Calculated properties

## ordered In0.8Al0.2As in R3m
DFT-PBEsol results
lowest zone-centre optic mode frequency (negative when imaginary): 31.66 cm⁻¹

## TiNiIrAl in F-43m, under an applied pressure of 8 GPa
DFT-HSE06 results
lowest zone-centre optic mode frequency (negative when imaginary): 137.7 cm⁻¹

## SrCuAgGeSSe3 in P1
DFT-PBEsol results
lowest zone-centre optic mode frequency (negative when imaginary): 22.91 cm⁻¹

## GaAl2BSb4 in Amm2
DFT (LDA) results
lowest zone-centre optic mode frequency (negative when imaginary): 34.95 cm⁻¹

## Fr2AgAsCl6 in Fm-3m, +2.4% isotropic strain within the (001) plane
DFT-PBEsol results
lowest zone-centre optic mode frequency (negative when imaginary): 36.29 cm⁻¹
mean clamped-ion dielectric constant: 5.196
polarization-averaged long-wavelength refractive index: 2.280
optical anisotropy Δn (ne − no): 0.102

## Y2Pt3PdAl2 in P3m1
PET-OMAD-S (machine-learned potential) results
lowest zone-centre optic mode frequency (negative when imaginary): 67.08 cm⁻¹

## RhAl3S6 in R-3, -0.8% [0001] uniaxial strain
DFT-r2SCAN results
lowest zone-centre optic mode frequency (negative when imaginary): 155.4 cm⁻¹
mean clamped-ion dielectric constant: 9.597
polarization-averaged long-wavelength refractive index: 3.098

## Cu5In in C2/m, +3% (001) biaxial strain, out-of-plane dimension fixed
DFT-r2SCAN results
lowest zone-centre optic mode frequency (negative when imaginary): 66.04 cm⁻¹

## SrLu2S2H4 in I4/mmm
r²SCAN+D3(BJ)-ATM results
lowest zone-centre optic mode frequency (negative when imaginary): 72.44 cm⁻¹
mean clamped-ion dielectric constant: 6.197
polarization-averaged long-wavelength refractive index: 2.489
optical anisotropy Δn (ne − no): -0.048

## LuTa2Ge2 in I4/mmm
MACE-MPA-0 (machine-learned potential) results
lowest zone-centre optic mode frequency (negative when imaginary): 38.53 cm⁻¹

## SrRu2O6 in P-31m, +1.6% (10-10) biaxial strain, out-of-plane dimension fixed
DFT-PBEsol results
lowest zone-centre optic mode frequency (negative when imaginary): 102.8 cm⁻¹

## Ba3Lu4O9 in R-3
MACE-MPA-0 (machine-learned potential) results
lowest zone-centre optic mode frequency (negative when imaginary): -79.54 cm⁻¹

## LaYAg2 in P4/mmm
PET-OMat-S (machine-learned potential) results
lowest zone-centre optic mode frequency (negative when imaginary): 63.33 cm⁻¹

## Zr2GaSb3 in P-4m2, shear strain of +1.2% between the [100] and [001] directions
DFT-r2SCAN results
lowest zone-centre optic mode frequency (negative when imaginary): 83.42 cm⁻¹

## MgZn4S4Se in R3m
PET-OMAD-S (machine-learned potential) results
lowest zone-centre optic mode frequency (negative when imaginary): 40.57 cm⁻¹
directionally averaged lattice thermal conductivity κL at room temperature: 12.69 W/m-K
phonon thermal conductivity κph in the plane normal to c at room temperature: 14.41 W/m-K
lattice contribution to the c-axis thermal conductivity at room temperature: 9.239 W/m-K
mean κ_lat of the monoisotopic crystal at room temperature: 13.52 W/m-K

## Cs3KAuI2Cl in Pm
DFT-PBEsol results
lowest zone-centre optic mode frequency (negative when imaginary): 21.91 cm⁻¹
mean clamped-ion dielectric constant: 3.068
polarization-averaged long-wavelength refractive index: 1.752

## O (oxygen) in Cmcm
r²SCAN+D3(BJ) results
lowest zone-centre optic mode frequency (negative when imaginary): 90.25 cm⁻¹

## Mg2Si (magnesium silicide) in Fm-3m
SevenNet-0+D3(BJ) (machine-learned potential) results
lowest zone-centre optic mode frequency (negative when imaginary): 220.9 cm⁻¹

## Sc2Te in I4/mmm, +3% biaxial strain in the (001) plane, other dimensions held
DFT-HSE06 results
lowest zone-centre optic mode frequency (negative when imaginary): 84.53 cm⁻¹

## Nb3WS8 in R3m
rVV10 results
lowest zone-centre optic mode frequency (negative when imaginary): 79.08 cm⁻¹

## Mn5SbTe2 in I4/mmm
rVV10 results
lowest zone-centre optic mode frequency (negative when imaginary): 70.07 cm⁻¹

## CdS (cadmium sulfide) in P63mc, under an applied pressure of 1.5 GPa
DFT-PBEsol results
lowest zone-centre optic mode frequency (negative when imaginary): 10.36 cm⁻¹

## RhIn2 in Cmc21, +3% [001] uniaxial strain, lateral dimensions fixed
DFT-PBEsol results
lowest zone-centre optic mode frequency (negative when imaginary): 33.87 cm⁻¹

## ZnS (zinc sulfide) in P3m1, -2% isotropic strain within the (11-20) plane
DFT-r2SCAN results
lowest zone-centre optic mode frequency (negative when imaginary): 27.17 cm⁻¹
mean clamped-ion dielectric constant: 5.438
polarization-averaged long-wavelength refractive index: 2.332
experimental value: unstrained ZnS (phase not stated): electronic permittivity = 5.1 (from n squared), refractive index = 2.356 (298 K)

## Al4Se4BrClI2 in P1
MACE-MPA-0+D3(BJ) (machine-learned potential) results
lowest zone-centre optic mode frequency (negative when imaginary): 37.71 cm⁻¹

## YMoN3 in Ama2
DFT-PBEsol results
lowest zone-centre optic mode frequency (negative when imaginary): 74.51 cm⁻¹

## Ta2PdSb3 in P-4m2, fixed Zr2PdSb3 cell
PET-OMAD-S (machine-learned potential) results
lowest zone-centre optic mode frequency (negative when imaginary): 71.56 cm⁻¹

## Rb2AgInBr4 in P2/m
MACE-MPA-0 (machine-learned potential) results
lowest zone-centre optic mode frequency (negative when imaginary): -33.80 cm⁻¹

## Zr2CrFe3 in R-3m
DFT-PBEsol results
remark: not the ground state
lowest zone-centre optic mode frequency (negative when imaginary): 137.7 cm⁻¹

## Ba2LaZrO6 in C2/m, under an applied pressure of 8 GPa
DFT-PBEsol results
lowest zone-centre optic mode frequency (negative when imaginary): 61.56 cm⁻¹

## Rb4SSe in P4/mmm
WC results
lowest zone-centre optic mode frequency (negative when imaginary): 47.38 cm⁻¹

## SrLa2O2F4 in I4/mmm
DFT-PBEsol results
lowest zone-centre optic mode frequency (negative when imaginary): -29.84 cm⁻¹
mean clamped-ion dielectric constant: 3.493
polarization-averaged long-wavelength refractive index: 1.869
optical anisotropy Δn (ne − no): -0.049